DFT results

We ran r²SCAN on L10 VPt (+4.5% biaxial (100) strain at constant perpendicular cell length) and found that its density of states within about 0.2 eV of the Fermi level is 0.748 states/eV per atom, its mean Fermi velocity is 4.315 10⁵ m/s, its energy relative to the unstrained cell is 102.8 meV/atom and its mean in-plane stress, positive in tension is 23.27 GPa.
When Heusler TiPd2In is calculated with r²SCAN+rVV10, the density of states within about 0.2 eV of the Fermi level is 0.807 states/eV per atom and the mean Fermi velocity is 3.198 10⁵ m/s.
We ran rMS-RPBEl on rhombohedral PbGe3 [R3m] and found that its density of states within about 0.2 eV of the Fermi level is 0.121 states/eV per atom.
When Ta3Mo5 [Im-3m] is calculated with GGA-PBEsol, the density of states within about 0.2 eV of the Fermi level is 0.497 states/eV per atom, the shear modulus (Hill average) is 101.0 GPa, the Young's modulus (Hill average) is 267.8 GPa, the elastic constant C11 is 443.1 GPa, the elastic constant C12 is 162.6 GPa and the elastic constant C44 is 80.89 GPa.
When orthorhombic In2S2Te [Immm] is calculated with GGA-PBEsol, the density of states within about 0.2 eV of the Fermi level is 0.258 states/eV per atom, the shear modulus (Hill average) is 19.07 GPa, the Young's modulus (Hill average) is 49.48 GPa, the Poisson's ratio (Hill average) is 0.297, the longitudinal speed of sound in a polycrystal is 3.559 km/s and the transverse speed of sound in a polycrystal is 1.911 km/s.
When orthorhombic chromium monoboride is calculated with AM05, the density of states within about 0.2 eV of the Fermi level is 0.669 states/eV per atom and the mean Fermi velocity is 3.403 10⁵ m/s.
When tetragonal TaNbCu3Al3 [P4mm] (+3% (001) biaxial strain) is calculated with HSEsol, the density of states within about 0.2 eV of the Fermi level is 0.374 states/eV per atom, the energy relative to the unstrained cell is 17.40 meV/atom and the mean in-plane stress, positive in tension is 5.782 GPa.
We ran AM05 on LaPt4Zn2 [I4/mmm] (on the lattice of LaNi4Zn2) and found that its density of states within about 0.2 eV of the Fermi level is 0.448 states/eV per atom.
When full-Heusler HfRu2Sn is calculated with r²SCAN+SOC, the density of states within about 0.2 eV of the Fermi level is 0.100 states/eV per atom.
When tetragonal HfCuSi2 [P4/nmm] (-2.4% (001) biaxial strain) is calculated with r²SCAN, the density of states within about 0.2 eV of the Fermi level is 0.325 states/eV per atom, the energy relative to the unstrained cell is 14.37 meV/atom and the mean in-plane stress, positive in tension is -6.739 GPa.
We ran GGA-PBEsol on orthorhombic Ga2NSb [Pmc21] (pressurized to 4 GPa) and found that its density of states within about 0.2 eV of the Fermi level is 0.224 states/eV per atom.
We ran HSE on antiperovskite La3InO [Pm-3m] (+2.25% uniaxial strain along [110]) and found that its density of states within about 0.2 eV of the Fermi level is 0.486 states/eV per atom, its energy relative to the unstrained cell is 3.646 meV/atom and its uniaxial stress, positive in tension is 2.062 GPa.